First-principles data

| Compound | Space group | System | Functional | Remark | Result |
|---|---|---|---|---|---|
| cadmium germanium phosphide chalcopyrite | - | -3% biaxial strain in the (110) plane, other dimensions held | HISS | - | lowest optical phonon at the zone centre (negative if imaginary) 66.45 cm⁻¹ |
| TiCr5 | C2/m | -2.4% biaxial strain in the (010) plane | r2SCAN | - | lowest optical phonon at the zone centre (negative if imaginary) 226.9 cm⁻¹ |
| monoclinic Mg1 O8 P2 Sn1 | No. 12 | -0.5% biaxial strain in the (100) plane | PBEsol | - | lowest optical phonon at the zone centre (negative if imaginary) 147.2 cm⁻¹; mean electronic relative permittivity 3.108; long-wavelength refractive index (mean over directions) 1.763 |
| rhombohedral Sr-Ru-Ga compound Sr2RuGa | No. 160 | +1.5% biaxial strain in the (0001) plane | HSE06 | - | lowest optical phonon at the zone centre (negative if imaginary) 70.94 cm⁻¹ |
| cubic Ta-Mn-Ir-Al compound TaMnIrAl | No. 216 | +0.75% uniaxial strain along [111] | r2SCAN | - | lowest optical phonon at the zone centre (negative if imaginary) 170.7 cm⁻¹ |
| cubic H1 O4 Rb3 Se1 | No. 215 | on the lattice of Cs3SeO4H | SG4 | - | lowest optical phonon at the zone centre (negative if imaginary) 38.97 cm⁻¹; mean electronic relative permittivity 2.392; long-wavelength refractive index (mean over directions) 1.547; birefringence (extraordinary less ordinary index) 0.000 |
| tetragonal La-Ni compound La2Ni | No. 140 | - | PBEsol | - | lowest optical phonon at the zone centre (negative if imaginary) -32.00 cm⁻¹ |
| rhombohedral graphite (carbon) | No. 166 | at 4.5 GPa | optPBE-vdW | - | lowest optical phonon at the zone centre (negative if imaginary) 846.9 cm⁻¹ |
| monoclinic Ba2 La1 O6 Sb1 | No. 12 | on the lattice of Ba2LaBiO6 | r2SCAN+D3(BJ)-ATM | - | lowest optical phonon at the zone centre (negative if imaginary) 35.68 cm⁻¹; mean electronic relative permittivity 4.009; long-wavelength refractive index (mean over directions) 2.002 |
| tetragonal Mg-Rh-Al compound MgRh2Al | No. 123 | - | PBEsol | - | lowest optical phonon at the zone centre (negative if imaginary) 140.1 cm⁻¹; resistivity from phonons at 300 K (in the basal plane) 3.042 μΩ cm; resistivity from phonons at 300 K (along c) 3.335 μΩ cm; electron-phonon coupling constant λ 0.103; electrons' mean free path at 300 K 37.69 nm |
| tetragonal barium hafnium lead oxide (BaHfPb2O6) | No. 99 | - | PBEsol0 | - | lowest optical phonon at the zone centre (negative if imaginary) -98.07 cm⁻¹ |
| Bi2SbS | R-3m | - | r2SCAN | - | lowest optical phonon at the zone centre (negative if imaginary) -36.73 cm⁻¹ |
| tetragonal strontium thioaluminate | No. 97 | +1.6% biaxial strain in the (110) plane, other dimensions held | r2SCAN+D3(BJ) | - | lowest optical phonon at the zone centre (negative if imaginary) 63.43 cm⁻¹; mean electronic relative permittivity 4.222; long-wavelength refractive index (mean over directions) 2.055 |
| tetragonal Pd-Ga compound Pd3Ga2 | No. 139 | - | PET-OMat-S (machine-learned potential) | - | lowest optical phonon at the zone centre (negative if imaginary) 64.42 cm⁻¹ |
| tetragonal As1 Mg1 Na1 O4 | No. 82 | - | PBEsol | - | lowest optical phonon at the zone centre (negative if imaginary) 143.3 cm⁻¹; mean electronic relative permittivity 2.482; mean lattice thermal conductivity at 300 K 3.748 W/(m K); lattice thermal conductivity across the c axis at 300 K 4.122 W/(m K); lattice thermal conductivity along the c axis at 300 K 3.000 W/(m K); mean lattice thermal conductivity at 300 K with a single isotope of each element 3.752 W/(m K) |
| La3P2Te | Immm | - | PBEsol | - | lowest optical phonon at the zone centre (negative if imaginary) 70.00 cm⁻¹ |
| monoclinic Li2 Se3 Si1 | No. 9 | - | HSE06 | - | lowest optical phonon at the zone centre (negative if imaginary) 60.76 cm⁻¹ |
| YZn2Ge2 | P-3m1 | - | MACE-MPA-0 (machine-learned potential) | - | lowest optical phonon at the zone centre (negative if imaginary) 62.66 cm⁻¹ |
| cubic barium lanthanum iron oxide (Ba2LaFeO6) | No. 225 | - | MACE-MPA-0 (machine-learned potential) | not the ground state | lowest optical phonon at the zone centre (negative if imaginary) 25.94 cm⁻¹ |
| PtS | P42/mmc | - | PBEsol | - | lowest optical phonon at the zone centre (negative if imaginary) 107.7 cm⁻¹ |
| tetragonal ordered Mg0.5Zn0.5O | No. 141 | -0.8% uniaxial strain along [001] | PBEsol | - | lowest optical phonon at the zone centre (negative if imaginary) 157.8 cm⁻¹; mean lattice thermal conductivity at 300 K 15.95 W/(m K); lattice thermal conductivity across the c axis at 300 K 16.24 W/(m K); lattice thermal conductivity along the c axis at 300 K 15.36 W/(m K); mean lattice thermal conductivity at 300 K with a single isotope of each element 16.15 W/(m K) |
| VPd3Au2 | Cmmm | on the lattice of TiPd3Au2 | PBEsol | - | lowest optical phonon at the zone centre (negative if imaginary) 87.83 cm⁻¹ |
| tetragonal manganese gallium silicide (MnGaSi) | No. 139 | +1% biaxial strain in the (001) plane | PBEsol | - | lowest optical phonon at the zone centre (negative if imaginary) 81.40 cm⁻¹ |
| Hf6NiGe2 | P-62m | -1% uniaxial strain along [0001] | PBEsol | - | lowest optical phonon at the zone centre (negative if imaginary) 98.83 cm⁻¹ |
| chalcostibite copper antimony disulfide | - | - | optB88-vdW | - | lowest optical phonon at the zone centre (negative if imaginary) 11.38 cm⁻¹ |
| rhombohedral I1 Li2 O6 Y1 | No. 148 | at 16 GPa | PBEsol | - | lowest optical phonon at the zone centre (negative if imaginary) 166.9 cm⁻¹; mean electronic relative permittivity 3.749; long-wavelength refractive index (mean over directions) 1.936; birefringence (extraordinary less ordinary index) 0.025 |
| monoclinic Al4 As1 N1 P2 | No. 6 | - | PET-MAD-S 1.6 (machine-learned potential) | - | lowest optical phonon at the zone centre (negative if imaginary) 103.0 cm⁻¹ |
| AlSnO3 | P-31m | on the lattice of AlGeO3 | r2SCAN | - | lowest optical phonon at the zone centre (negative if imaginary) 71.22 cm⁻¹; mean electronic relative permittivity 3.541; long-wavelength refractive index (mean over directions) 1.882; birefringence (extraordinary less ordinary index) 0.025 |
| monoclinic iridium tin telluride (IrSnTe) | No. 14 | -1.5% biaxial strain in the (001) plane | PET-OMat-S (machine-learned potential) | - | lowest optical phonon at the zone centre (negative if imaginary) 65.79 cm⁻¹ |
| In6P2As3Sb | P3m1 | - | PBEsol | metallic, and in good metals electrons carry most of the heat; the lattice part leaves out scattering by electrons, so may be too high | lowest optical phonon at the zone centre (negative if imaginary) 25.31 cm⁻¹; mean lattice thermal conductivity at 300 K 9.147 W/(m K); lattice thermal conductivity across the c axis at 300 K 10.32 W/(m K); mean lattice thermal conductivity at 300 K with a single isotope of each element 9.166 W/(m K) |
| trigonal rubidium zinc indium bromide (RbZnInBr6) | No. 149 | - | r2SCAN | - | lowest optical phonon at the zone centre (negative if imaginary) 45.52 cm⁻¹; mean electronic relative permittivity 3.105; long-wavelength refractive index (mean over directions) 1.762; birefringence (extraordinary less ordinary index) -0.174 |
| monoclinic scandium yttrium gallium nitride (Sc2YGaN4) | No. 12 | - | HSE06 | - | lowest optical phonon at the zone centre (negative if imaginary) -90.94 cm⁻¹ |